First-principles data

Q: What does r2SCAN meta-GGA give for La$_{2}$Rh$_{3}$Cu$_{7}$ (space group P2/m)?
A: The average Bader charge of La is 1.56 e, the average Bader charge of Rh is -0.70 e and the average Bader charge of Cu is -0.15 e.